Computed values

zircon-type hafnium silicate, Bi atom occupying a Hf lattice site, charge 0, spin 1/2, about D2d symmetry, nucleus: O with 1 Si at 1.63 Å, 1 Hf at 2.12 Å and 1 Bi at 2.35 Å, 2.35 Å from the atom with the most spin, mean of 4 alike by DD-PBE0 on HSE06 geometries → isotropic part of the ¹⁷O hyperfine tensor -14.3 MHz, electron–nuclear dipolar coupling constant T for ¹⁷O (A∥ = A_iso + 2T) -10.7 MHz, eQV_zz/h at the ¹⁷O nucleus 3.25 MHz, local spin population from Voronoi analysis 0.061 electrons
the reaction Cu(cyclo[CCHCHCHCH])(P(CH3)3)* → Cu(P(CH3)3)* + cyclo[CCHCHCHCH]* on Al/Cu-terminated η2-CuAl(001) (axes b < c < a) by r2SCAN+rVV10//rev-vdW-DF2 (remark: this method puts whole depositions too far uphill) → reaction energy with each species adsorbed separately -0.11 eV
the reaction CHCC(O)CHCHCC* → CCCHCHCO* + CHC* on Rh(100) by RPBE//rev-vdW-DF2 (remark: not checked against measurements) → reaction energy with each species adsorbed separately -0.41 eV
ZnMgO2 (Pmc21), F atom occupying an O lattice site, ordered alloy, lattice site 2a, coordination shell Mg ×2, Zn ×2 at avg. 1.98 Å by DD-RSH-CAM + a hydrogenic model with r2SCAN's band mass (remark: the host's gap may be too wide; this method missed its lab check) → E(1+/0) - E_VBM 5.65 eV, E_CBM - E(1+/0) 0.08 eV
hydroxylated monoclinic ZrO2(-111), with 4.5 bridging OH per nm², C atom (bonded to 3 H and N; C-N 1.47 Å; one of 3 alike) of intact adsorbed Zr(NEtMe)4, coverage 0.75 per nm² by r2SCAN on r2SCAN+rVV10 geometries (remark: a bond of the surface opens) → initial-state Bader charge of C (no core hole) 0.23 e, atoms-in-molecules (AIM) charge on C with the core vacancy present and its charge counted -0.83 e, Bader electrons gained by the adsorbate upon core-hole creation (overestimates the charge transfer) 0.15, CLS_max − CLS_min for C 1s over like atoms (initial state) 0.27 eV
gallium zinc oxide (amorphous, 2 Ga per 1 Zn), H atom (neighbours Ga at 1.57 Å (which has 3 O), Zn at 2.01 Å (4 O); nearest O at 2.57 and 2.71 Å) at an O vacancy holding one H (charge -1; as H on metal; the missing O was bonded to 2 Ga and 1 Zn; nearest metals Ga at 1.7 Å, Zn at 2.0 Å, Ga at 2.5 Å, Zn at 3.0 Å and Ga at 3.1 Å) by HSE06 on r2SCAN geometries (remark: such values missed their lab check, which had only other elements; a learned potential made the glass; metals trap two of the electrons) → ²H quadrupole coupling constant C_Q 0.077 MHz, ηQ 0.22
anatase TiO2/ZrO2 (100) superlattice, layers alternately 3 and 1 cation planes thick, unstressed cell, SG P21/m by r2SCAN+rVV10 (remark: not checked against measurements) → fractional contribution of oxygen to the valence band edge 0.97, Ti character of the CBM 0.96
cleavage of the Si-H bond of SiH(GeH3)2-H (a cluster model of SiGe) by OH⁻ with N(CH3)4⁺ in aqueous solution, 3 extra explicit H2O, [preassociated etchant] = 1 M, associative mechanism by ωB97M-V/C-PCM//B3LYP-D4 (remark: this method missed its lab check; no saddle was found, so a constrained structure stands in for it) → ΔG(isolated reactants → transition state 2) for cleavage of the Si–H bond at 25 °C 56.9 kJ/mol
the aqueous oxidation of the Si-H bond of Si(OSiH3)(SiH3)2-H (a cluster model of silicon's native oxide) by ClO⁻, 3 further explicit waters, etchant at 1 mol/L, multistep oxidation by ωB97M-V/SMD//B3LYP-D4 (remark: this method missed its lab check; only the oxidant's O transfer was searched, and its Cl transfer may be much faster) → free energy of activation ΔG_act (25 °C, max. rise from reactants or any prior minimum) 65.0 kJ/mol, lg(k/s⁻¹) per bond from Eyring theory at 25 °C and c(etchant) = 1 mol/L 1.4, Eyring log(k2/M⁻¹ s⁻¹) per bond at 25 °C and infinite dilution 1.4
carbon (Fd-3m), substitutional Al atom paired with a substitutional B atom, charge +1, spin 1/2, about Cs symmetry, nucleus: C with 4 C at 1.53 to 1.54 Å, 2.37 Å from the atom with the most spin, mean of 2 alike by r2SCAN on HSE06 geometries (remark: probably depends on the cell's size; in a test radical the isotropic part was over 25% off the all-electron value) → isotropic ¹³C hyperfine coupling constant 10.4 MHz, dipolar ¹³C hyperfine coupling constant T (A∥ = a_iso + 2T) 4.37 MHz
reaction Mo(N(CH3)2)2N* → Mo(N(CH3)2)2* + N* on Mo/N-terminated β-Mo2N(001) by rev-vdW-DF2 → Mo-N bond length in the transition state (breaking bond) 3.35 Å, magnitude of the imaginary frequency at the transition state in the rigid-slab approximation 79 cm⁻¹, net QTAIM charge on the adsorbate in the transition state -1.25 e, ZPE(TS) − ZPE(reactant state) -0.04 eV
gaseous GaMe2(AsH3), name: (arsine)dimethylgallium by G0W0@ωB97X-D3(BJ)//ωB97X-D3(BJ) (remark: not checked against measurements) → ionization energy of occupied level 13, counted from the highest, degenerate levels grouped 21.5 eV, ionization energy of occupied level 14, counted from the highest, degenerate levels grouped 24.8 eV
quartz (silica) (P3221), Mg atom occupying a Si lattice site paired with interstitial H, ground-state configuration in each charge state by DFT-HSE06 (remark: the supercell may bias an open shell's anisotropy; not checked against measurements) → P_min (q = 0), lowest principal value of the elastic dipole tensor Pij (P > 0 for expansion) -2.2 eV, intermediate eigenvalue of the elastic dipole tensor in charge state 0 (positive for lattice expansion) 5.5 eV, highest principal component of the elastic dipole tensor, P_max (charge state 0, positive for expansion of the host) 13.3 eV
bare zinc-blende ZnS(110), etch step *Zn + *SH + HCl(g) → *Zn-Cl + H2S(g) (HCl turning SH into H2S; once the site has reacted with 1 HCl), 1.22 nm² cell by rev-vdW-DF2//r2SCAN+rVV10 (remark: not checked against measurements; a barrierless path may exist) → ΔE‡ relative to the adsorbed state 0.77 eV, ETS relative to the separated reactants 0.17 eV
the reaction Ir(hfac)(CO)2(g) + 5/4 N2H4(g) → Ir(s) + CF3CHO(g) + 2 HCN(g) + 3 CO(g) + 1/4 N2(g) + 3 HF(g), hfac: hexafluoroacetylacetonate by CCSD(T) with measured sublimation enthalpies → heat of reaction at 298 K (ΔH) 1.09 eV
amorphous In-Zn oxide (In:Zn = 5:1), O atom (bonded to 3 In and 1 Zn; 2.71 Å from the defect) at an O vacancy with one H 3.7 Å away (charge -1; as H on metal; the missing O was bonded to 3 In; the metals nearest to the vacant site are In at 1.9 Å, In at 2.0 Å, In at 2.4 Å, In at 2.7 Å and Zn at 4.0 Å) by LAK on r2SCAN geometries (remark: such values missed their lab check; a learned potential made the glass; the structure isn't a minimum in HSE06; it may ionize in a larger cell; metals trap two of the electrons, and in HSE06 such forms are almost never as stable as charge +1) → C_Q (e²qQ/h) of ¹⁷O 3.63 MHz
tungsten (Pm-3n), interstitial Ag by optB86b-vdW on r2SCAN geometries (remark: not checked against measurements) → Ag defect formation energy (reference: elemental bulk Ag) 9.16 eV
the reaction Pt(cod)* → Pt* + cod* on Pt(111), cod: 1,5-cyclooctadiene by harmonic transition-state theory on r2SCAN+rVV10//rev-vdW-DF2 (remark: the same calculation in rev-vdW-DF2 missed its lab check on barriers; a much lower path may exist; DFT didn't follow the whole path) → log10 kf(200 °C) in s⁻¹ -9.3, log10 kf(300 °C) in s⁻¹ -5.7, log10 kf(400 °C) in s⁻¹ -3.1, log10 kb (s⁻¹ per site, unit coverages) at 300 °C 3.1
GaN(10-10), with one OH on each top Ga and one H on each top N, after adsorbing 4.1 HF per nm², 0.99 nm² cell by r2SCAN+rVV10 (remark: a rebuilt layer, which a real surface needn't reach) → HOMO level of the slab's upper half relative to vacuum -6.18 eV, conduction band minimum of the slab's upper half relative to vacuum -3.28 eV
a shorted capacitor of polar (Pca21) ZrO2 (001) between Mo(110) electrodes, 8 cation planes thick, bcc Mo strained to fit the film, abrupt single-domain model, polarization counted from cubic fluorite, with 1/2 O added and 1/2 H added for each outermost cation at its top interface, polarized away from the top interface by TASK on r2SCAN+rVV10 geometries (remark: not checked against measurements) → out-of-plane internal field E_int in the film (positive if parallel to the polarization) 0.6 MV/cm
HZO (Pc), Al atom occupying a Hf lattice site paired with a Sc atom occupying a Hf lattice site, polar orthorhombic phase, Hf and Zr in alternate (001) planes, charge -1, spin 1/2, about C1 symmetry, nucleus: Zr with 7 O at 2.02 to 2.33 Å, 2.33 Å from the atom with the most spin by DD-PBE0 on HSE06 geometries (remark: this charge is never the stable one; the isotropic part lacks core polarization) → ⁹¹Zr anisotropic hyperfine coupling constant b (A∥ = a + 2b) -0.47 MHz
isolated Bi adatom at the A-type step (square microfacet) of Ti(0001) by transition-state theory on RPBE with PBEsol's prefactor (remark: the same calculation in r2SCAN+rVV10 missed its lab check on barriers; the prefactor is assumed, and may be tenfold off) → exchange-mediated step-descent rate per path, 25 °C 1.4e+06 s⁻¹, exchange-mediated step-descent rate per path, 100 °C 2.1e+07 s⁻¹, exchange-mediated step-descent rate per path, 250 °C 4.3e+08 s⁻¹, exchange-mediated step-descent rate per path, 400 °C 2.3e+09 s⁻¹
clean (111)-oriented Cu2O surface, C atom (bonded to H, 2 C and Hf; one of 5 alike) of intact adsorbed HfCp(NMe2)3, areal coverage of 0.81 per square nanometer by r2SCAN ΔSCF on r2SCAN+rVV10 geometries (remark: not checked against measurements; another termination may be more stable; the surface is metastable, as it has a lower form; partly dissociated, with a bond stretched by over 18%) → initial-state part of the C 1s shift (relative to C bonded to H, 2 C and Hf in gaseous HfCp(NMe2)3) 1.41 eV
gas-phase ligand exchange TiH(CH3)Cp2 + SiH4 → TiH2Cp2 + SiH3CH3 by transition-state theory with Eckart tunneling on PW6B95-D3(BJ)//ωB97X-D3(BJ) (remark: not checked against measurements) → base-10 logarithm of the limiting high-pressure rate constant k∞ in cm³ molecule⁻¹ s⁻¹ at 100 °C -22.6, base-10 logarithm of the limiting high-pressure rate constant k∞ in cm³ molecule⁻¹ s⁻¹ at 200 °C -21.0, base-10 logarithm of the limiting high-pressure rate constant k∞ in cm³ molecule⁻¹ s⁻¹ at 300 °C -20.0, base-10 logarithm of the limiting high-pressure rate constant k∞ in cm³ molecule⁻¹ s⁻¹ at 400 °C -19.2
the reaction Al(C2H5)(Cp)* → Al(C2H5)* + (Cp)* on Al/Ru-terminated RuAl(110) by optB88-vdW//rev-vdW-DF2 (remark: the same calculation in rev-vdW-DF2 missed its lab check; an adsorbate's ring lies on the surface, and has nearly left its metal) → forward activation barrier from the adsorbed reactant 0.13 eV
Ge dangling bond back-bonded to three Si atoms near the SiO2/relaxed Si0.75Ge0.25(001) interface, 0.5 Å into the Si0.75Ge0.25 from interface 2, total charge 0, reaction: Ge• + H2O → Ge-OH + H by r2SCAN+rVV10 + transition-state theory with a kT/h prefactor (remark: one path at one site in one model; the released atom ends up bonded, not free; an end point may not be fully relaxed; the products have a lower arrangement; not checked against measurements) → log10(k_rev/s⁻¹) with zero-point energy correction at 125 °C 7.1, log10(k_rev/s⁻¹) with zero-point energy correction at 400 °C 9.7
beta-gallium(III) oxide (C2/m), In atom occupying a Ga lattice site paired with a Mg atom occupying a Ga lattice site, charge +1, spin 1, on the Ga site with 6 O at a mean 2.00 Å and the Ga site with 6 O at a mean 2.00 Å, about C1 symmetry, nucleus: Ga with 4 O at 1.81 to 1.92 Å, 1.92 Å from the atom with the most spin by DFT-HSE06 → ⁶⁹Ga quadrupolar coupling constant CQ 32.8 MHz, quadrupolar asymmetry parameter ηQ 0.24, local spin population from Voronoi analysis -0.005 electrons, atomic s spin population ρs (PAW sphere) -0.005 electrons, p-orbital spin population in the atom's PAW sphere -0.010 electrons, integrated d spin density inside the atomic PAW sphere 0.006 electrons
β-Si3N4(0001) functionalized with NH2 at 6.0/nm² and NH at 6.0/nm², band of the Si-N stretch of NH2 bonded to Hf and Si (4 modes per cell) at the reacting site after the step N-H* + Hf(OMe)4 → N-Hf(OMe)3* + MeOH, A_cell = 1.5 nm² by r2SCAN+rVV10 (remark: such values missed their lab check in r2SCAN+rVV10; the product may have lower forms) → harmonic frequency ω of the band's lowest-frequency mode 792 cm⁻¹, harmonic wave number of the uppermost mode in the band 838 cm⁻¹, harmonic vibrational frequency for an electric field normal to the surface 835 cm⁻¹, harmonic IR band position for light polarized parallel to the surface 816 cm⁻¹
sapphire (aluminum oxide), Rh atom occupying an Al lattice site, charge -1, spin 1/2, about C1 symmetry, nucleus: O with 3 Al at 1.81 to 1.94 Å and 1 Rh at 2.03 Å, 2.03 Å from the atom with the most spin, mean of 2 alike by DFT-HSE06 → isotropic part of the ¹⁷O hyperfine tensor -10.1 MHz, electron–nuclear dipolar coupling constant T for ¹⁷O (A∥ = A_iso + 2T) -2.14 MHz, eQV_zz/h at the ¹⁷O nucleus 2.74 MHz, quadrupolar asymmetry parameter ηQ 0.82, local spin population from Voronoi analysis 0.008 electrons, atomic s spin population ρs (PAW sphere) 0.001 electrons
IrO2 (P42/mnm), rutile-type structure, in tension along [001], other stresses relaxed by DFT-r2SCAN (remark: run without spin, though a magnetic state lies lower at the highest stress; past the first instability in r2SCAN) → transverse strain along [100] at 15% tensile strain -3.1 %, transverse strain along [100] at 17.5% tensile strain -3.5 %, transverse strain along [100] at 20% tensile strain -3.9 %
vanadium aluminum carbide (P63/mmc), vacancy-mediated Be diffusion, occupying the Al lattice site, associated with a missing Al atom by PBEsol on r2SCAN geometries (remark: the same calculation in r2SCAN missed its lab check; diffusion in real samples may be far faster) → activation energy for diffusion including the vacancy formation energy relative to bulk aluminum 3.85 eV
the gas-phase protolysis GaF3 + (CH3)3CNH2 → Ga((CH3)3CNH)F2 + HF by PBE0-D3(BJ)//ωB97X-D3(BJ) → 298 K reaction enthalpy 15.6 kJ/mol